## Mg₂BiN (No. 166)
HSE06 results
calculated band gap: 0.00 eV